Computed values

[DFT-r2SCAN] tetragonal SrCu2O2 (I41/amd), at 300 kelvin: ω at 50% κph accumulation = 49 cm^-1, ω at 90% κph accumulation = 156 cm^-1
[r2SCAN+rVV10 and r2SCAN] orthorhombic BaZnSnS4 (Fdd2): frequency of the most intense Raman mode = 345 cm^-1, Raman peak area percent (strongest line) = 15, scattering efficiency per unit path length and solid angle of the strongest Raman peak = 520 ×10⁻⁹ per cm per sr, combined scattering efficiency of all Raman-active modes = 3500 ×10⁻⁹ per cm per sr, average electronic dielectric constant = 4.92
[HSE06 + spin-orbit coupling] monoclinic AuF (gold(I) fluoride) (P21/m): intrinsic thermopower at 300 K = 229 uV/K, intrinsic thermopower at 600 K = 141 uV/K, intrinsic thermopower at 900 K = 109 uV/K
[DFT-r2SCAN] orthorhombic MgHf2O5 (Cmcm), at 300 kelvin: median phonon mean free path for heat conduction = 110 nm, median heat-carrier speed = 2.9 km/s, median lifetime of heat-carrying phonons = 31 ps
[DFT-r2SCAN] MgCdSe2 (Cm): powder d_eff = 6.41 pm/V, maximum SHG coefficient d for parallel pump and harmonic polarizations = 12.2 pm/V, Miller's delta = 0.090 pm/V
[r2SCAN+rVV10] monoclinic ZrGe2F8 (C2/m) (remark: has imaginary modes): lowest phonon frequency ω_min (imaginary shown as negative) = -68 cm^-1, phonon cut-off frequency ν_max = 631 cm^-1, highest longitudinal-optic mode frequency at the Brillouin zone centre = 631 cm^-1
[DFT-r2SCAN] Sc7In3N2 (Cmmm): lattice vibrational free energy at 50 K = 42 meV per atom, lattice vibrational free energy at 100 K = 40 meV per atom, lattice vibrational free energy at 200 K = 25 meV per atom, lattice vibrational free energy at 298 K = 2 meV per atom, lattice vibrational free energy at 600 K = -113 meV per atom, lattice vibrational free energy at 1000 K = -323 meV per atom
[r2SCAN+rVV10 and r2SCAN] trigonal Ba3Se2S (P-3m1): Frohlich constant for electrons = 2.09, polaronic binding energy of a conduction electron = 54 meV, electron-polaron mass m_pol = 0.66 m_0, hole Fröhlich parameter αh = 2.77, binding energy of the hole polaron = 72 meV, m* (hole polaron) = 1.5 m_0
[DFT-r2SCAN] tetragonal Ca3BN3 (P4/mmm), at 600 kelvin: frequency at 50% cumulative lattice thermal conductivity for 100 nm grains = 131 cm^-1, frequency at 90% cumulative lattice thermal conductivity for 100 nm grains = 284 cm^-1
[DFT-r2SCAN] monoclinic K3VO3S (P21/m): centroid of the K-projected phonon DOS = 122 cm^-1, centroid of the V-projected phonon DOS = 393 cm^-1, centroid of the O-projected phonon DOS = 390 cm^-1, centroid of the S-projected phonon DOS = 199 cm^-1
[DFT-r2SCAN] full-Heusler Ru2TiSn: average phonon frequency ⟨ω⟩ = 195 cm^-1, equivalent Debye temperature for the first phonon frequency moment = 374 K, width of the largest phonon bandgap = 0 cm^-1, zero-point energy = 36.3 meV per atom, isochoric specific heat capacity (298 K) = 0.250 J/g·K
[DFT-r2SCAN] orthorhombic Si2(CN2)N2 (Aea2): static dielectric constant = 6
[r2SCAN+U] tetragonal Mg14CoMnO16 (P4/mmm): Mg root mean square displacement (1D RMSD) at 298 K = 0.064 Å, Co root mean square displacement (1D RMSD) at 298 K = 0.060 Å, Mn root mean square displacement (1D RMSD) at 298 K = 0.062 Å, O root mean square displacement (1D RMSD) at 298 K = 0.064 Å
[r2SCAN+rVV10] PdPS (Pbcn): axial strain εa (%) at a volume strain of 1% = 0.85, Δb/b (%) per 1% ΔV/V = 0.07, % change in c per 1% change in cell volume = 0.08
[DFT-r2SCAN] pyrochlore yttrium pyrogermanate: static dielectric constant = 17
[r2SCAN+U] CaMg14NiO16 (Pmmm): centroid of the Ca-projected phonon DOS = 328 cm^-1, centroid of the Mg-projected phonon DOS = 337 cm^-1, centroid of the Ni-projected phonon DOS = 234 cm^-1, centroid of the O-projected phonon DOS = 436 cm^-1